Computed values

Na2LiBe2F7 (P-421m) by HSE → calculated lowest direct bandgap 9.73 eV
TbDyTe2 (R-3m) by r²SCAN → intermediate principal plasma energy normalized to the largest 1, α_sol (flat surface) 41 %, daylight transmittance at a film thickness of 10 nm 74 %, LSPR quality factor −ε′/ε″ (λ = 532 nm) 0.09, reflectance at 532 nm 25 %, difference in reflectivity between polarization directions at a wavelength of 532 nm 0 points
Bi5Ti3Cs (P6/mmm) by GGA-PBEsol → minimum eigenvalue of the electron-phonon resistivity tensor ρe-ph at 300 K 17.85 uOhm cm, resistivity anisotropy ρ_max/ρ_min 26.03, Ziman resistivity ρe-ph at T = 77 K 4.56 uOhm cm, phonon-limited temperature coefficient of resistivity α (300 K) 0.360 % per K, Drude scattering time τ at 300 K 12.3 fs, DFT-PBEsol intraband plasma frequency 3.89 eV
α-terbium metaborate by HSE (remark: 4f levels left out) → calculated band gap 7.55 eV
zinc sulfide (P63/mmc), wavelength: 193 by HSE06 with independent particles, at long wavelengths → static refractive index (HSE06, independent-particle approximation) 2.28, HSE06 independent-particle birefringence in the long-wavelength limit 0.023 [expt.: ZnS (wurtzite, P63mc): size of the birefringence 0.02; ZnS (zincblende, F-43m): refractive index 2.26 (at 3000 nm)]
Te4Se (P3121), wavelength: 1000, thickness: 600, diameter: 5, bias: 1.2, gap: HSE06, bands: hse06 by a photodiode's simulation (drift-diffusion, with HSE06's gap and carriers and r2SCAN+rVV10's spectrum) → photodiode 3 dB bandwidth 61.51 GHz, quantum efficiency η at λ = 1000 nm 100 %, bandwidth × quantum efficiency 61.49 GHz, saturation current density J_sat 20828.9 A/cm²
RbTe2O6 (Fd-3m) by r²SCAN → volume 15.6 A^3/atom
YPS (Pnma) by HSE → calculated lowest direct bandgap 0.88 eV, theoretical density 4.26 g/cm3, energy relative to competing phases -37 meV atom⁻¹